Simulation summary

Formula; Symmetry; Case; Method; Remark; Result
Al₂O₃ on (0001) GaN; -; "O atom (bonded to 3 Al at 1.85 to 1.89 Å; 2.8 Å from the defect's centre; 3.5 Å into the amorphous Al2O3 from the interface at the N face (000-1) of GaN) at interstitial H (charge +1; 5.3 Å into the amorphous Al2O3 from the interface at the N face (000-1) of GaN) in a stack"; HSE06 ΔSCF; "atoms' shifts narrowly missed their lab check; one small model of the interface; the glass has partly ordered; includes a wider rearrangement of the stack"; core-level O 1s binding-energy shift (relative to the same atom without the defect) 0.38 eV
a-SiO₂ with 2.1 OSiMe3/nm² and 2.1 OH/nm²; -; "O atom (in C2H4O; bonded to C, and to Si of the surface) of reacted MeCHO (turned into C3H7O (with CH3 from the slab, on Si)), 0.69 nm⁻² coverage"; PBEsol ΔSCF on r2SCAN+rVV10 geometries; "not checked against measurements; one small patch, and a learned potential made the glass; the surface is metastable, as it has a lower form; other products may be lower"; core-level O 1s binding-energy shift (relative to O bonded to C in gaseous MeCHO) -1.93 eV
amorphous In-Zn oxide (In:Zn = 1:1); -; "O atom (of a hydroxyl; neighbours Zn at 2.04 Å (which has 4 O), Zn at 2.11 Å (5 O), Zn at 2.14 Å (4 O); H at 0.974 Å; 0.97 Å from the defect) at interstitial H (charge -1; as a hydroxyl; nearest metals Zn at 2.4 Å, Zn at 2.5 Å, Zn at 2.6 Å, Zn at 2.8 Å and In at 3.3 Å)"; LAK ΔSCF on r2SCAN geometries; "a learned potential made the glass; it may ionize in a larger cell; metals trap two of the electrons, and in HSE06 such forms are almost never as stable as charge +1; without the cell's charged background, about 0.2 eV higher per unit of positive charge"; core-level O 1s binding-energy shift (relative to its element's mean in the defect-free film) 1.05 eV
amorphous mixed oxide of indium, gallium and zinc in the atomic proportions 4:1:1; -; "O atom (neighbours Zn at 1.96 Å (which has 4 O), In at 2.13 Å (5 O), In at 2.16 Å (4 O), In at 2.24 Å (5 O); 2.76 Å from the defect) at an O vacancy holding one H (charge +1; as H on metal; the missing O was bonded to 3 In; nearest metals In at 2.1 Å, In at 2.2 Å, In at 2.2 Å, In at 3.0 Å and In at 3.5 Å)"; r2SCAN ΔSCF; "not checked against measurements; a learned potential made the glass; without the cell's charged background, about 0.2 eV higher per unit of positive charge"; core-level O 1s binding-energy shift (relative to its element's mean in the defect-free film) 0.98 eV
glassy In₂O₃; -; O atom (neighbours In at 2.13 Å (which has 6 O), In at 2.19 Å (6 O), In at 2.25 Å (6 O), In at 2.28 Å (6 O)), defect-free, melt-quenched sample 7; r2SCAN ΔSCF; "not checked against measurements; a learned potential made the glass"; core-level O 1s binding-energy shift (relative to its element's mean in the defect-free film) -0.31 eV
amorphous In-Ga-Zn oxide (In:Ga:Zn = 1:2:1); -; "O atom (of a hydroxyl; neighbours Ga at 1.87 Å (which has 4 O), Zn at 2.28 Å (3 O), In at 2.41 Å (6 O); H at 0.973 Å; 0.97 Å from the defect) at interstitial H (charge -1; as a hydroxyl; nearest metals Zn at 2.2 Å, Ga at 2.2 Å, In at 2.7 Å, Zn at 2.8 Å and Ga at 3.1 Å)"; LAK ΔSCF on r2SCAN geometries; "a learned potential made the glass; metals trap two of the electrons, and in HSE06 such forms are almost never as stable as charge +1; without the cell's charged background, about 0.2 eV higher per unit of positive charge"; core-level O 1s binding-energy shift (relative to its element's mean in the defect-free film) 1.35 eV
a-HfO₂/a-In₃GaZn₂O₈ stack; -; "O atom (bonded to 1 Zn at 1.98 Å and 3 Hf at 2.06 to 2.55 Å; 2.1 Å from the defect's centre; 1.8 Å into the amorphous HfO2 from the interface) at an O vacancy (charge 0; 0.1 Å into the amorphous HfO2 from the interface) in a stack"; r2SCAN ΔSCF on HSE06 geometries; "atoms' shifts narrowly missed their lab check; one small model of the interface"; core-level O 1s binding-energy shift (relative to the mean line inside the amorphous HfO2 without the defect) 0.15 eV
a-HfO₂/a-SiO₂ stack; -; "O atom (bonded to 1 H at 0.98 Å, 1 Si at 1.66 Å and 1 Hf at 2.35 Å; bonded to the added H; 0.7 Å into the amorphous SiO2 from the interface) at interstitial H (charge +1; 0.9 Å into the amorphous SiO2 from the interface) in a stack"; HSE06 ΔSCF; "atoms' shifts narrowly missed their lab check; one small model of the interface; includes this model's interface dipole"; core-level O 1s binding-energy shift (relative to the mean line inside the amorphous HfO2 without the defect) 3.12 eV
monoclinic ZrO2; P21/c; C on O's site next to Ca on Zr's site, charge -2, on the O site with 3 Zr at 2.05 to 2.16 Å, atom: O with 2 Zr at 1.98 to 2.11 Å and 1 Ca at 2.22 Å, 2.2 Å from the defect; HSE06 ΔSCF on r2SCAN geometries; such values missed their lab check; "core-level O 1s binding-energy shift (relative to the same site in the perfect crystal) -0.83 eV; core-level O 1s binding-energy shift (relative to the mean over O's sites in the perfect crystal) -1.08 eV"
amorphous In-Ga-O with In:Ga = 1:2; -; O atom (neighbours Ga at 1.93 Å (which has 5 O), Ga at 2.04 Å (5 O), In at 2.28 Å (6 O), In at 2.32 Å (6 O)), defect-free, melt-quenched sample 4; r2SCAN ΔSCF; "not checked against measurements; a learned potential made the glass"; core-level O 1s binding-energy shift (relative to its element's mean in the defect-free film) 0.38 eV
amorphous mixed oxide of indium, gallium and zinc in the atomic proportions 10:1:1; -; "O atom (neighbours Ga at 1.85 Å (which has 4 O), Zn at 1.96 Å (4 O), In at 2.17 Å (6 O), In at 2.43 Å (4 O); 3.01 Å from the defect) at an O vacancy with one H 2.5 Å away (charge -1; as H on metal; the missing O was bonded to 3 In and 1 Ga; the metals nearest to the vacant site are Ga at 1.6 Å, In at 2.1 Å, In at 2.2 Å, In at 2.4 Å and In at 3.6 Å)"; HSE06 ΔSCF on r2SCAN geometries; "not checked against measurements; a learned potential made the glass; the structure isn't a minimum in HSE06; metals trap two of the electrons, and in HSE06 such forms are almost never as stable as charge +1; without the cell's charged background, about 0.2 eV higher per unit of positive charge"; core-level O 1s binding-energy shift (relative to its element's mean in the defect-free film) 0.21 eV
bare C54-TiSi2(001); -; O atom (bonded to Si and Ti of the surface) of reacted SO2 (split into 2 × O (on Si and Ti) and S (on Si and Ti)), coverage 0.64 per nm²; RPBE ΔSCF on r2SCAN+rVV10 geometries; "not checked against measurements; the thin slab distorts; the surface is metastable, as it has a lower form; other products may be lower"; core-level O 1s binding-energy shift (relative to O bonded to S in gaseous SO2, after adding the adsorbate-free surface's work function) -6.18 eV
alpha-alumina; -; O vacancy complexed with a Ca substitutional on Al, charge +1, atom: O with 3 Al at 1.82 to 1.90 Å and 1 Ca at 2.49 Å, 2.5 Å from the defect; HSE06 ΔSCF on r2SCAN geometries; such values missed their lab check; core-level O 1s binding-energy shift (relative to the perfect crystal) -0.49 eV
A-lanthanum oxide; -; vanadium substitutional on La, charge +2, atom: O with 5 La at 2.40 to 2.85 Å, 3.6 Å from the defect; HSE06 ΔSCF on r2SCAN geometries; such values missed their lab check; "core-level O 1s binding-energy shift (relative to the same site in the perfect crystal) -0.12 eV; core-level O 1s binding-energy shift (relative to the mean over O's sites in the perfect crystal) -0.38 eV"
a-Al₂O₃/a-InGa₃Zn₂O₈ stack; -; "O atom (bonded to 1 Al at 1.78 Å, 1 Ga at 1.87 Å and 1 In at 2.35 Å; bonded to the added Al; 3.9 Å into the amorphous InGa3Zn2O8 from the interface) at Al on Ga's site (charge 0; 2.1 Å into the amorphous InGa3Zn2O8 from the interface) in a stack"; HSE06 ΔSCF; "atoms' shifts narrowly missed their lab check; one small model of the interface"; core-level O 1s binding-energy shift (relative to the same atom without the defect) -0.08 eV
amorphous ZrO2 on amorphous Al2O3; -; "O atom (bonded to 3 Zr at 2.12 to 2.21 Å; 1.9 Å from the defect's centre; 3.3 Å into the amorphous ZrO2 from the interface) at an O vacancy (charge 0; 4.2 Å into the amorphous ZrO2 from the interface) in a stack"; r2SCAN ΔSCF on HSE06 geometries; "atoms' shifts narrowly missed their lab check; one small model of the interface; includes a wider rearrangement of the stack"; core-level O 1s binding-energy shift (relative to the same atom without the defect) -0.45 eV